Computed values

SrP2 in P21/c; derived from AMSET without the carriers' screening of phonons (r2SCAN's bands fitted to HSE06's, with spin-orbit coupling), and from the phonons' Boltzmann equation (r2SCAN); n-type zT_max at 600 K with κ_lat extrapolated from 300 K 0.282
monoclinic MgGaF5 in C2/c, monoclinic; r2SCAN0; ion-clamped dielectric constant 1.96; min ω_opt(Γ) -51 1/cm; frequency of the highest optical mode at the Γ point (LO–TO splitting included) 756 1/cm
hexagonal Co2Ge in P63/mmc, double counting: fixed, bands: r2scan, kelvin: 600; r2SCAN+DMFT at 600 K with a fixed double counting (remark: with mostly assumed scattering); κ_el (DMFT, PM phase, T = 600 K) 23.9 W/m·K
monoclinic SrGe2O5 in C2/c, monoclinic; r2SCAN (remark: or more); largest principal effective mass of holes 50 m_0
trigonal SrGaGeH in P3m1, trigonal; r2SCAN+rVV10; heat of formation -0.61 eV atom⁻¹
Mg30FeNbO32 in P4/mmm; Boltzmann equation in r2SCAN+U; r2SCAN+U BTE mode-averaged phonon linewidth normalized by frequency at 300 K 0.88 %
theta-Fe4Al13 in C2/m; r2SCAN+DMFT at 600 K with a fixed double counting; change in resistivity ρ on lowering the assumed scattering rate from Γ to Γ/10 77 %
orthorhombic Cd3SeS2 in Cmc21, orthorhombic; r2SCAN+rVV10; shear modulus 15 GPa; Young's modulus (Y) 42 GPa
orthorhombic CdGaSbTe in Pmn21, orthorhombic; HSE06; calculated smallest direct gap 1.05 eV
cubic ScNi2Ga in Fm-3m, cubic; r2SCAN; mass density 7.18 g/cm3; formation energy with respect to competing phases 26 meV atom⁻¹; cohesive energy E_c 4.60 eV atom⁻¹; electronic DOS g(E_F) 0.57 per eV per atom
rhombohedral Sr3ZnPtO6 in R-3c, rhombohedral; HSE06+D3; heat of formation -2.18 eV atom⁻¹
cubic NpPt4Ag in F-43m, cubic; r2SCAN+rVV10; cell volume per atom 17.6 Å³ per atom